Calculated properties

[v2-sregTM] SrMg2Pt(001) surface [Cmcm], 16.2 Å film: WF = 3.29 eV